* shorted metal-ferroelectric-metal structure of Pca2_1 Hf0.5Zr0.5O2(001) with W(110) as top and bottom electrodes, 8 cation planes thick, ordered alloy, bcc W strained to fit the film, abrupt single-domain model, polarization counted from cubic fluorite, with Ru in place of the metal of the electrode's first plane at its top interface, polarized toward the top interface, at the interface that the polarization points away from: r2SCAN+rVV10 (remark: not checked against measurements; an electrode reconstructed) interlayer spacing between the last cation layer of the film and the first electrode layer 2.82 angstrom, out-of-plane buckling of the electrode's atomic layer adjacent to the film 0.25 angstrom, Bader charge per unit area of the electrode half nearer the interface 3.42 e/nm², mean O Bader charge (outermost O sites of the film) -1.25 e, maximum vertical offset Δz of the film's O from its outermost cations (positive toward the electrode) 1.49 angstrom